We ran PBEsol ΔSCF on r2SCAN geometries on Tc on Ti's site in rutile TiO2 (P42/mnm) (charge +3, atom: Ti with 6 O at 1.83 to 2.14 Å, 3.6 Å from the defect) (remark: such values missed their lab check, which had only other elements) and found that its Ti 2p BE shift vs. pristine crystal is -0.12 eV. We ran PBEsol ΔSCF on r2SCAN geometries on a Ti atom (bonded to 5 N at 2.07 to 2.16 Å; 2.2 Å from the defect's centre; 4.3 Å into the electrode from the electrode's other outer plane) at an N vacancy (4.3 Å into the electrode from the electrode's outer plane) in a stack of TiN(001)/m-ZrO2(010)/TiN(001) (+5.5 O/nm²) (remark: atoms' shifts narrowly missed their lab check; one small model of the interface) and found that its Ti 2p core-level shift (CLS) referenced to the same atom in the defect-free cell is -0.28 eV, its initial-state Ti 2p binding energy shift relative to the same atom in the defect-free structure is -0.35 eV and its final-state (screening) contribution to the Ti 2p binding energy shift relative to the same atom in the defect-free structure is 0.07 eV. When a Ti_Hf-Mg_Hf pair in ordered Hf0.5Zr0.5O2 (Pc) (polar orthorhombic phase, Hf and Zr in alternate (001) planes, charge 0, atom: Ti with 6 O at 1.84 to 2.29 Å, part of the defect) is calculated with PBEsol ΔSCF on r2SCAN geometries (remark: such values missed their lab check, which had only other elements), the Ti 2p core-level shift with respect to Ti_Hf in the 0 charge state is -0.21 eV.